bismuthinite (Bi2S3) (Pnma): theory against experiment

Lattice thermal conductivity at 300 K. Calculations give 1.4 W/(m K) with r2SCAN+rVV10. In the lab it is 0.74 W/(m K) (thermal conductivity, polycrystal, 298 K, approximate, spark plasma sintered, 200-300 nm grains, 96.8% dense).